Computed values

Q: What does HSE06 on r2SCAN geometries give for the metal atom (of those within 4 Å) whose 1s level changes most at interstitial H (charge +1) in amorphous InGaZnO4 of low density (4.75 g/cm³) (remark: such values missed their lab check; a learned potential made the glass; some sites aren't minima in HSE06; some sites include a lasting rearrangement of the glass)?
A: The site-averaged magnitude of the ⁶⁷Zn NMR quadrupolar coupling C_Q (11 such Zn sites) is 35.9 MHz, the min abs(C_Q) of ⁶⁷Zn over 11 sites where the atom is Zn is 9.7 MHz, the ⁶⁷Zn NMR quadrupolar coupling magnitude abs(C_Q), highest of 11 Zn sites is 56.6 MHz, the 1σ spread in the magnitude of C_Q(⁶⁷Zn) across 11 Zn sites is 17.3 MHz, the size of the quadrupole coupling C_Q of ⁶⁷Zn (mean over the 4 sites where it's bonded to 3 O) is 51.8 MHz and the size of the quadrupole coupling C_Q of ⁶⁷Zn (mean over the 7 sites where it's bonded to 4 O) is 26.9 MHz.

Task: estimate the r2SCAN+rVV10 result for wurtzite GaN doped with 4.17% B on the cation sites ((0001)-oriented film at 0% biaxial strain, single Ga46B2N48 special quasirandom structure).
Answer: volume per cation site 22.07 Å^3, c/a ratio 1.629, mean dimensionless internal parameter, u 0.3766 and mean of the two in-plane normal stresses (positive in tension) 0.0 GPa

Q: What does CCSD(T)//ωB97X-D3(BJ) give for NiBr(g) + e⁻ → Ni⁻(g) + Br(g) (remark: not checked against measurements; includes a large, rough spin-orbit shift)?
A: The thermodynamic threshold energy at 0 K is 2.20 eV.

Task: estimate the r2SCAN-D4//ωB97X-D3(BJ) result for the CS⁻ + O dissociation channel of electron attachment to an isolated COS molecule (remark: not checked against measurements).
Answer: thermodynamic threshold energy at 0 K 7.03 eV

Task: estimate the r2SCAN meta-GGA result for O on S's site next to W on Mo's site in 2H-MoS2 [P63/mmc] (2H polytype, at the measured lattice, charge 0, Cs symmetry, local vibrational mode: the 2nd highest of 3) (remark: may lie within the host's longitudinal optical band).
Answer: kinetic energy distribution (KED) fraction for the O atom in the defect 0.88, fraction of the mode's kinetic energy on a Mo atom 2.08 Å from the defect's O atom (larger fraction of 2 such atoms) 0.03, fraction of the mode's kinetic energy on a Mo atom 2.08 Å from the defect's O atom (smaller fraction of 2 such atoms) 0.03 and polar angle θ of the displacement relative to c (defect O) 83 °

Task: estimate the scalar-relativistic r2SCAN result for the isolated neutral Cl–Nb diatomic system (for the lowest-energy unrestricted determinant found).
Answer: spin-squared expectation value ⟨S²⟩ at 1.2 Å 6.01, spin-squared expectation value ⟨S²⟩ at 1.3 Å 1.01, spin-squared expectation value ⟨S²⟩ at 1.4 Å 1.01, spin-squared expectation value ⟨S²⟩ at 1.5 Å 1.01, spin-squared expectation value ⟨S²⟩ at 1.6 Å 1.01 and spin-squared expectation value ⟨S²⟩ at 1.8 Å 6.01

Q: What does r2SCAN meta-GGA give for interstitial He at the intrinsic stacking fault on (111) in ZnSe [F-43m] (charge 0)?
A: The Q_Bader(He), lowest-energy fault site is -0.06 e, the nearest-neighbour distance of He at the lowest-energy site in the fault is 2.591 Å, the QTAIM charge of He at a site remote from the fault is -0.06 e, the He nearest-neighbour distance far from the fault plane is 2.509 Å and the defect relaxation volume away from the fault, in the bulk-like region is 4.4 Å^3.

Q: What does HSE06 hybrid DFT give for interstitial C in alpha-As2Te3 [C2/m] (remark: a further charge may be stable; a lower state may be missing; this method missed its lab check)?
A: The lowest stable charge state is 0.00 e.

Q: What does scalar-relativistic ωB97M-V give for the isolated neutral P–Y diatomic system (for the lowest-energy unrestricted determinant found) (remark: unlike r2SCAN's)?
A: The N↑ − N↓ at 1.3 Å separation is 0.00, the N↑ − N↓ at 1.4 Å separation is 0.00 and the N↑ − N↓ at 1.5 Å separation is 0.00.

Task: estimate the r2SCAN meta-GGA result for an interstitial phosphorus atom in ordered In0.125Al0.875N [Cm, No. 8] (ordered alloy).
Answer: Bader charge of the P atom in charge state +3 1.94 e, Bader charge of the P atom in charge state +1 0.21 e, Bader charge of the P atom in charge state 0 -0.22 e and Bader charge of the P atom in charge state -1 -0.81 e

Task: estimate the r2SCAN+rVV10 result for Mg (single atom) / free-standing pristine 1L 1T-HfSe2 (adsorbed state, relaxed) (remark: the spin state depends on the k-mesh).
Answer: site-projected moment of Mg (Hirshfeld scheme) 0.02 μ_B and total spin magnetic moment 2 μ_B

Q: What does r2SCAN on HSE06 geometries give for a germanium vacancy in zinc-blende Si0.5Ge0.5 (an ordered alloy, charge -3, spin 1/2, about C2v symmetry, nucleus: Si with 3 Ge at 2.44 to 2.46 Å, 3.1 Å from the atom with the most spin, mean of 2 alike) (remark: a lower, rearranged state exists; the state is in doubt)?
A: The integrated spin magnetization in the atom's Voronoi volume is 0.009 electrons.

Q: What does r2SCAN+rVV10 give for the reaction Ru(PhEt)(Et-chd) → Ru(PhEt)* + Et-chd (Ru(PhEt)(Et-chd) = (1-ethyl-1,4-cyclohexadiene)(ethylbenzene)ruthenium) on H-terminated Si(100)-(2×1), one H per surface dimer atom (lateral cell area: 1.18 nm²) (remark: this method missed its lab check on barriers; a lower path may exist; from a constrained structure, not a true saddle)?
A: The activation barrier relative to the adsorbed state is 0.45 eV and the transition-state level, with the zero of energy at the separated reactants is -0.19 eV.

Q: What does CCSD(T)//ωB97X-D3(BJ) give for the gas-phase DEA pathway of SiH(OH)3 with SiH(OH)2⁻ as the ionic fragment and OH as the neutral fragment (remark: not checked against measurements)?
A: The thermodynamic threshold energy at 0 K is 4.70 eV.

Q: What does r2SCAN with a full core hole give for the O atom (of those within 4 Å) whose 1s level changes most at an O vacancy (charge 0) in non-crystalline In–Ga–Zn oxide with [In]:[Ga]:[Zn] = 10:1:1 (remark: such values missed their lab check; a learned potential made the glass; most sites may ionize in a larger cell; some sites include a lasting rearrangement of the glass)?
A: The avg. O K-edge XAS ΔE_onset (14 sites, ref. same atom without defect) is -0.41 eV, the minimum signed shift among 14 sites of the O K-edge NEXAFS onset from that of the same atom in the defect-free cell is -0.76 eV, the O K-edge absorption onset shift relative to the same atom without the defect, maximum over 14 sites is 0.23 eV, the 1σ spread in the O K-edge onset shift across 14 sites is 0.24 eV, the shift in the O K-edge absorption threshold from that of the same atom with no defect, average of the 3 sites with bonds to 2 indium and 1 gallium atoms is -0.52 eV and the shift of the onset of the O K-edge absorption (relative to the same atom without the defect, mean over the 5 sites where it's bonded to 4 In) is -0.37 eV.

Task: estimate the HSE06 (relaxed in HSE06) result for Cl on O's site in amorphous Ga-Zn oxide (Ga:Zn = 2:1) (at an O site originally bonded to Ga at 1.86 Å, Ga at 1.92 Å, Ga at 2.02 Å) (remark: a learned potential made the glass; not checked against measurements; one site in one model).
Answer: energy of reaction of ½Cl2 with the oxygen vacancy of charge 0 to give a filled site of charge +1 (Fermi level at the bottom of the conduction band, negative if energetically favourable) -1.63 eV and energy of reaction of ½Cl2 with the oxygen vacancy of charge +2 to give a filled site of charge +1 (Fermi level at the bottom of the conduction band, negative if energetically favourable) -2.08 eV